Calculated properties

Compound, System, Method, Remark, Result
aqueous cleavage of the Ge-N bond of Ge(OH)3-NHGeH3 (a cluster model of germanium oxynitride) by OH⁻, "3 extra explicit H2O, [etchant] = 1 M, associative pathway", ωB97M-V/C-PCM//B3LYP-D4, this method missed its lab check, "relative Gibbs energy of the pre-reactive complex (25 °C, separated reactants as zero) 0.9 kJ mol⁻¹; first transition-state free energy with respect to infinitely separated reactants (germanium–oxygen bond formation and hydrogen transfer, 25 °C) 26.6 kJ mol⁻¹; free energy of intermediate 1 (adduct) at 25 °C with respect to the separated reactants -9.7 kJ mol⁻¹; TS2 free energy referenced to the free reactants (H-transfer step, T = 25 °C) 25.2 kJ mol⁻¹; ΔG(separated reactants → adduct Int2) at 25 °C 10.8 kJ mol⁻¹; ΔG(TS3, H transfer) vs. separated reactants at 25 °C 16.8 kJ mol⁻¹"
the aqueous cleavage of the Si-Cl bond of SiCl3-Cl by water (helped by HF), "3 further explicit waters, etchant at 1 mol/L, associative path", PBE0-D3(BJ)/SMD//B3LYP-D4, this method missed its lab check, "relative Gibbs energy of the pre-reactive complex (25 °C, separated reactants as zero) 36.2 kJ mol⁻¹; first transition-state free energy with respect to infinitely separated reactants (silicon–fluorine bond formation and hydrogen transfer, 25 °C) 58.7 kJ mol⁻¹; free energy of intermediate 1 (adduct) at 25 °C with respect to the separated reactants 3.3 kJ mol⁻¹; Gibbs energy of the Si–O bond-forming transition state (TS2) at 25 °C measured from the reactants at infinite separation 25.6 kJ mol⁻¹; ΔG(separated reactants → adduct Int2) at 25 °C 7.0 kJ mol⁻¹; ΔG‡(TS3) relative to separated reactants (Si–F scission + 2 H transfers, 25 °C) 61.9 kJ mol⁻¹"